First-principles data

According to TM, a (101)-oriented Sc2HfIr3 surface in P4/mmm, tetragonal (11.9 Å slab) (remark: doubtful: it includes the strain energy of another functional's geometry) has a surface energy of 2.62 J/m².

According to DFT-LDA, a (100)-oriented SrAu2ZnSn surface in I-4m2, tetragonal (8.8 Å slab) (remark: doubtful: it includes the strain energy of another functional's geometry) has a surface energy of 1.11 J/m².

According to PET-OMAD-S (machine-learned potential), a (100)-oriented beta-TiCu3 surface (6.4 Å slab) has a surface energy of 1.91 J/m².

According to r²SCAN, a (11-20)-oriented Eu2PBr surface in R-3m, rhombohedral (8.4 Å slab) (remark: doubtful: it includes the strain energy of another functional's geometry) has a surface energy of 0.85 J/m².

According to SevenNet-l3i5+D3(BJ) (machine-learned potential), a (010)-oriented BeHg5Te6 surface in Cm, monoclinic (13.5 Å slab) has a surface energy of 0.26 J/m².

At the HSE level, a (10-10)-oriented Sc4PdNi3 surface in R-3m, rhombohedral (5.2 Å slab) (remark: doubtful: it includes the strain energy of another functional's geometry) shows a surface energy of 1.45 J/m².

At the GGA-PBEsol level, a (10-10)-oriented Pt3Al2 surface in P6_3/mmc, hexagonal (9.3 Å slab) shows a surface energy of 1.86 J/m².

According to r2SCAN+SOC, the (11-20) surface of Ti4C2SbP in P-6m2 (7.9 Å film) (remark: doubtful: it includes the strain energy of another functional's geometry) has a surface energy of 1.96 J/m².